{"formula": "H2Se", "sg": "Pbcm", "xc": "r2SCAN+rVV10", "b-axis hole effective mass [m0]": 1.4, "hole mass parallel to the c-axis [m0]": 1.9, "m*h,a [m0]": 2.5}
{"formula": "Rb3BeCl5", "sg": "I4/mcm", "xc": "r2SCAN+rVV10", "mh* (ab plane) [m0]": 4.1, "hole mass parallel to the c-axis [m0]": 2.7}
{"formula": "Cs2MgBr4", "sg": "#11", "xc": "r2SCAN+rVV10", "b-axis hole effective mass [m0]": 0.54}
{"formula": "Mg2ZnAs2", "sg": "Ibam", "xc": "r2SCAN", "hole mass parallel to the c-axis [m0]": 0.24, "b-axis hole effective mass [m0]": 0.26, "m*h,a [m0]": 0.79}